Simulation summary

According to r²SCAN, a neutral Pt vacancy in PtHg2GaPb2 (space group R-3m, no. 166) (pure-element reservoirs, 24-atom supercell) (remark: doubtful: it includes the strain energy of another functional's geometry) has an E_f of 1.09 eV.